Computed values

Formula	System	Functional	Remark	Result
amorphous 4:1:1 indium-gallium-zinc oxide	In atom (neighbours O at 2.10, 2.11, 2.13 and 2.31 Å; H at 1.82 and 2.29 Å; nearest metal In at 3.17 Å; 1.82 Å from the defect) at an O vacancy holding two H (charge 0; as two H on metals; the missing O was bonded to 3 In and 1 Zn; nearest metals In at 2.1 Å, In at 2.1 Å, In at 2.1 Å, In at 3.3 Å and In at 3.8 Å)	HSE06 on r²SCAN geometries	such values missed their lab check, which had only other elements; a learned potential made the glass; includes a lasting rearrangement of the glass	¹¹⁵In quadrupolar coupling constant C_Q -243 MHz; quadrupole asymmetry parameter η 0.45
a-InGaZnO<sub>4</sub> (cooling rate 270 K/ps)	In atom (bonded to 5 O; to 6 O without the defect; 2.43 Å from the defect) at an O vacancy (charge 0; the missing O was bonded to 1 In, 1 Ga and 1 Zn; nearest metals Ga at 1.6 Å, In at 2.4 Å, Zn at 2.5 Å, Zn at 2.8 Å and In at 3.0 Å)	r²SCAN	such values missed their lab check, which had only other elements; a learned potential made the glass; it may ionize in a larger cell; the sign means little, as η is near 1	¹¹⁵In quadrupolar coupling constant C_Q 283 MHz; quadrupole asymmetry parameter η 0.94
amorphous 1:1:2 indium-gallium-zinc oxide	In atom (bonded to 6 O; to 5 O without the defect; 3.14 Å from the defect) at interstitial H (charge -1; as a hydroxyl; nearest metals Ga at 2.3 Å, Zn at 2.4 Å, Zn at 2.5 Å, Ga at 2.6 Å and In at 2.8 Å)	r²SCAN	such values missed their lab check, which had only other elements; a learned potential made the glass; metals trap two of the electrons, and in HSE06 such forms are almost never as stable as charge +1; includes a lasting rearrangement of the glass; the sign means little, as η is near 1	¹¹⁵In quadrupolar coupling constant C_Q -152 MHz; quadrupole asymmetry parameter η 0.97
amorphous 2:1:1 indium-gallium-zinc oxide	In atom (bonded to 5 O at 2.09 to 2.17 Å), quenched structure 1, no defects	r²SCAN with semicore states	such values missed their lab check, which had only other elements; a learned potential made the glass	¹¹⁵In quadrupolar coupling constant C_Q 394 MHz
amorphous In-Ga-Zn oxide (In:Ga:Zn = 4:2:3)	In atom (neighbours O at 2.09, 2.11, 2.12, 2.15 and 2.17 Å; nearest metal Zn at 3.07 Å; 3.59 Å from the defect) at interstitial H (charge +1; as a hydroxyl; nearest metals Zn at 2.3 Å, In at 2.6 Å, In at 2.6 Å, Zn at 2.6 Å and In at 3.0 Å)	r²SCAN	such values missed their lab check, which had only other elements; a learned potential made the glass; the structure isn't a minimum in HSE06; includes a lasting rearrangement of the glass	¹¹⁵In quadrupolar coupling constant C_Q -196 MHz; quadrupole asymmetry parameter η 0.71
amorphous InZnO_x (In/Zn = 2/1)	In atom (bonded to 5 O at 2.04 to 2.23 Å), quenched structure 1, no defects	HSE06 on r²SCAN geometries	such values missed their lab check, which had only other elements; a learned potential made the glass; the sign means little, as η is near 1	¹¹⁵In quadrupolar coupling constant C_Q -267 MHz
amorphous In2O3	In atom (bonded to 6 O; 3.23 Å from the defect) at interstitial H (charge -1; as a hydroxyl; nearest metals In at 2.4 Å, In at 2.5 Å, In at 2.6 Å, In at 2.8 Å and In at 3.1 Å)	LAK on r²SCAN geometries	such values missed their lab check, which had only other elements; a learned potential made the glass; the structure isn't a minimum in HSE06; metals trap two of the electrons, and in HSE06 such forms are almost never as stable as charge +1; includes a lasting rearrangement of the glass	¹¹⁵In quadrupolar coupling constant C_Q -246 MHz
amorphous In-Ga oxide (In:Ga = 1:1)	In atom (with a share of the trapped electrons; neighbours O at 2.06, 2.11 and 2.17 Å; nearest metal In at 2.70 Å; 5.11 Å from the defect) at interstitial H (charge -1; as a hydroxyl; nearest metals In at 2.6 Å, In at 2.7 Å, Ga at 2.8 Å, In at 2.8 Å and In at 3.0 Å)	HSE06 on r²SCAN geometries	such values missed their lab check, which had only other elements; a learned potential made the glass; the structure isn't a minimum in HSE06; metals trap two of the electrons, and in HSE06 such forms are almost never as stable as charge +1; includes a lasting rearrangement of the glass	¹¹⁵In quadrupolar coupling constant C_Q -362 MHz; quadrupole asymmetry parameter η 0.80
amorphous 5:1:3 indium-gallium-zinc oxide	In atom (bonded to 5 O; 3.46 Å from the defect) at interstitial H (charge -1; as H on metal; nearest metals Zn at 1.7 Å, In at 1.9 Å, In at 2.9 Å, Zn at 3.1 Å and In at 3.5 Å)	HSE06 on r²SCAN geometries	such values missed their lab check, which had only other elements; a learned potential made the glass; usually not the lowest form at this charge; includes a lasting rearrangement of the glass	¹¹⁵In quadrupolar coupling constant C_Q -206 MHz
amorphous 3:1:2 indium-gallium-zinc oxide	In atom (bonded to 6 O; 3.69 Å from the defect) at an O vacancy holding two H (charge 0; as two H on metals; the missing O was bonded to 2 In, 1 Ga and 1 Zn; nearest metals In at 2.1 Å, In at 2.1 Å, Ga at 2.3 Å, Zn at 2.8 Å and Ga at 3.3 Å)	r²SCAN	such values missed their lab check, which had only other elements; a learned potential made the glass; includes a lasting rearrangement of the glass; the sign means little, as η is near 1	¹¹⁵In quadrupolar coupling constant C_Q 374 MHz; quadrupole asymmetry parameter η 0.91
amorphous In-Ga-Zn oxide (In:Ga:Zn = 2:1:2)	In atom (bonded to 6 O; 3.09 Å from the defect) at interstitial H (charge -1; as H on metal; nearest metals Zn at 1.7 Å, In at 1.8 Å, In at 2.4 Å, In at 3.1 Å and Zn at 3.6 Å)	LAK on r²SCAN geometries	such values missed their lab check, which had only other elements; a learned potential made the glass; usually not the lowest form at this charge; the sign means little, as η is near 1	¹¹⁵In quadrupolar coupling constant C_Q 94 MHz
amorphous InGaO_x (In/Ga = 2/1)	In atom (with a share of the trapped electrons; neighbours O at 2.05, 2.25 and 2.35 Å; H at 2.23 Å; nearest metal In at 2.91 Å; 1.71 Å from the defect) at an O vacancy holding one H (charge -1; as H on metal; the missing O was bonded to 3 In and 1 Ga; nearest metals In at 1.7 Å, Ga at 2.2 Å, In at 2.2 Å, Ga at 2.5 Å and Ga at 3.5 Å)	HSE06 on r²SCAN geometries	such values missed their lab check, which had only other elements; a learned potential made the glass; metals trap two of the electrons, and in HSE06 such forms are almost never as stable as charge +1	¹¹⁵In quadrupolar coupling constant C_Q -461 MHz; quadrupole asymmetry parameter η 0.77
amorphous 5:1:6 indium-gallium-zinc oxide	In atom (bonded to 6 O; 2.59 Å from the defect) at an O vacancy holding two H (charge +2; as one H on metal and a hydroxyl; the missing O was bonded to 1 In, 1 Ga and 1 Zn; nearest metals Zn at 1.7 Å, Ga at 2.0 Å, In at 2.8 Å, Zn at 3.3 Å and Zn at 3.3 Å)	HSE06 on r²SCAN geometries	such values missed their lab check, which had only other elements; a learned potential made the glass	¹¹⁵In quadrupolar coupling constant C_Q -96 MHz
amorphous 3:1:1 indium-gallium-zinc oxide	In atom (bonded to 6 O; to 5 O without the defect; 2.77 Å from the defect) at interstitial H (charge -1; as a hydroxyl; nearest metals In at 2.7 Å, In at 2.8 Å, In at 2.9 Å, Ga at 2.9 Å and Zn at 3.1 Å)	HSE06 on r²SCAN geometries	such values missed their lab check, which had only other elements; a learned potential made the glass; it may ionize in a larger cell; metals trap two of the electrons, and in HSE06 such forms are almost never as stable as charge +1; includes a lasting rearrangement of the glass	¹¹⁵In quadrupolar coupling constant C_Q -183 MHz
amorphous InZnO_x (In/Zn = 5/1)	In atom (bonded to 6 O at 2.08 to 2.32 Å), quenched structure 2, no defects	r²SCAN with semicore states	such values missed their lab check, which had only other elements; a learned potential made the glass	¹¹⁵In quadrupolar coupling constant C_Q -220 MHz
amorphous In-Ga-Zn oxide (In:Ga:Zn = 10:1:1)	In atom (bonded to 5 O at 2.02 to 2.28 Å), defect-free, quenched sample 3	LAK on r²SCAN geometries	such values missed their lab check, which had only other elements; a learned potential made the glass	¹¹⁵In quadrupolar coupling constant C_Q -354 MHz
amorphous 1:1:4 indium-gallium-zinc oxide	In atom (with a share of the trapped electrons; neighbours O at 2.10, 2.12, 2.13, 2.28 and 2.44 Å; nearest metal In at 3.20 Å; 2.17 Å from the defect) at an O vacancy (charge 0; the missing O was bonded to 2 In and 2 Zn; nearest metals In at 1.8 Å, In at 2.2 Å, Zn at 2.4 Å, Zn at 3.0 Å and Zn at 3.4 Å)	HSE06 on r²SCAN geometries	such values missed their lab check, which had only other elements; a learned potential made the glass; it may ionize in a larger cell	¹¹⁵In quadrupolar coupling constant C_Q 235 MHz; quadrupole asymmetry parameter η 0.66
amorphous InZnO_x (In/Zn = 1/1)	In atom (bonded to 5 O at 2.05 to 2.28 Å), quenched structure 1, no defects	r²SCAN with semicore states	such values missed their lab check, which had only other elements; a learned potential made the glass	¹¹⁵In quadrupolar coupling constant C_Q 210 MHz
amorphous InGaO_x (In/Ga = 3/1)	In atom (bonded to 6 O at 2.10 to 2.25 Å), quenched structure 3, no defects	r²SCAN	such values missed their lab check, which had only other elements; a learned potential made the glass	¹¹⁵In quadrupolar coupling constant C_Q 134 MHz; quadrupole asymmetry parameter η 0.52
amorphous InZnO_x (In/Zn = 1/2)	In atom (bonded to 6 O at 2.13 to 2.40 Å), quenched structure 1, no defects	LAK on r²SCAN geometries	such values missed their lab check, which had only other elements; a learned potential made the glass; the sign means little, as η is near 1	¹¹⁵In quadrupolar coupling constant C_Q -146 MHz
amorphous 1:2:1 indium-gallium-zinc oxide	In atom (bonded to 6 O; 3.48 Å from the defect) at interstitial H (charge -1; as H on metal; nearest metals In at 1.8 Å, Ga at 2.2 Å, Ga at 2.7 Å, Zn at 3.1 Å and In at 3.1 Å)	LAK on r²SCAN geometries	such values missed their lab check, which had only other elements; a learned potential made the glass; usually not the lowest form at this charge	¹¹⁵In quadrupolar coupling constant C_Q 97 MHz
amorphous 3:2:1 indium-gallium-zinc oxide	In atom (bonded to 5 O and 1 H; to 6 O without the defect; 2.27 Å from the defect) at an O vacancy holding one H (charge +1; as H on metal; the missing O was bonded to 3 In and 1 Ga; nearest metals Ga at 2.1 Å, In at 2.2 Å, In at 2.3 Å, In at 2.6 Å and Zn at 3.6 Å)	HSE06 on r²SCAN geometries	such values missed their lab check, which had only other elements; a learned potential made the glass	¹¹⁵In quadrupolar coupling constant C_Q 228 MHz